Computed values

Task: estimate the DFT-PBEsol result for Ta2NbMo5 (I4/mmm) (remark: without LO-TO splitting).
Answer: highest-frequency Γ mode without LO–TO splitting 265 cm⁻¹